Calculated properties

Task: estimate the RPBE result for hexagonal pentatitanium trisilicide (Ti₅Si₃) (P6₃/mcm, #193) (Mn₅Si₃-type, (011̄0)[21̄1̄0] shear, other stress components relaxed).
Answer: Cauchy shear stress at 21% shear strain 16.7 GPa, Cauchy shear stress at 24.5% shear strain 18.6 GPa, Cauchy shear stress at 28% shear strain 19.5 GPa and Cauchy shear stress at 29.8% shear strain 19.4 GPa

Task: estimate the r²SCAN result for monoclinic Cu₆Sn₅ (C2/c, #15) (η′-phase structure, axes b < c < a, β = 98°, in shear on (110) along [1-10], other stresses relaxed).
Answer: Cauchy shear stress at 1.4% shear strain 0.64 GPa, Cauchy shear stress at 3.5% shear strain 1.58 GPa, Cauchy shear stress at 7% shear strain 2.99 GPa, Cauchy shear stress at 10.5% shear strain 4.14 GPa, Cauchy shear stress at 14% shear strain 5.08 GPa and Cauchy shear stress at 17.5% shear strain 5.52 GPa

Q: What does RPBE give for NiSi2 (Fm-3m) (fluorite-type structure, in shear on (111) along [11-2], other stresses relaxed)?
A: The Cauchy shear stress at 1.4% shear strain is 0.41 GPa, the Cauchy shear stress at 3.5% shear strain is 1.07 GPa, the Cauchy shear stress at 7% shear strain is 2.25 GPa, the Cauchy shear stress at 10.5% shear strain is 3.50 GPa, the Cauchy shear stress at 14% shear strain is 5.13 GPa and the Cauchy shear stress at 17.5% shear strain is 7.20 GPa.

Q: What does GGA-PBEsol give for a periodically ordered alloy containing 1 S_Ge per 16 Ge lattice sites in germanium (Ge) (Fd3̄m, #227) (charge-neutral Ge₁₅S cell with F4̄3m symmetry, sheared on the (111) plane in the [112̄] direction, remaining stresses relaxed to zero)?
A: The Cauchy shear stress at 1.4% shear strain is 0.36 GPa, the Cauchy shear stress at 3.5% shear strain is 0.84 GPa, the Cauchy shear stress at 7% shear strain is 1.47 GPa, the Cauchy shear stress at 10.5% shear strain is 2.00 GPa, the Cauchy shear stress at 14% shear strain is 2.41 GPa and the Cauchy shear stress at 17.5% shear strain is 2.77 GPa.

Task: estimate the GGA-PBEsol result for a periodically ordered alloy containing 1 Bi_As per 8 As lattice sites in gallium monoarsenide (GaAs) (F4̄3m, #216) (charge-neutral Ga₈As₇Bi cell with F4̄3m symmetry, sheared on the (111) plane in the [112̄] direction, remaining stresses relaxed to zero).
Answer: Cauchy shear stress at 21% shear strain 3.97 GPa, Cauchy shear stress at 24.5% shear strain 3.99 GPa and Cauchy shear stress at 28% shear strain 3.84 GPa

Task: estimate the GGA-PBEsol result for cubic aluminium arsenide (AlAs) (F4̄3m, #216) (shear plane (001), shear direction [110], remaining stresses zero).
Answer: Cauchy shear stress at 35% shear strain 9.87 GPa

Task: estimate the r²SCAN result for cubic platinum dialuminide (PtAl₂) (Fm3̄m, #225) (CaF2-type lattice under a superposed hydrostatic pressure of 4 GPa, sheared in the (001) plane in the [110] direction, other stresses relaxed, referenced to the compressed state) (remark: past the first instability in r2SCAN).
Answer: Cauchy shear stress at 31.5% shear strain 10.7 GPa and Cauchy shear stress at 35% shear strain 12.3 GPa

Q: What does GGA-PBEsol give for Nb (Im-3m) (in shear on (110) along [001], other stresses relaxed) (remark: past the first instability in r2SCAN)?
A: The Cauchy shear stress at 35% shear strain is 16.7 GPa, the Cauchy shear stress at 38.5% shear strain is 17.1 GPa and the Cauchy shear stress at 42% shear strain is 16.5 GPa.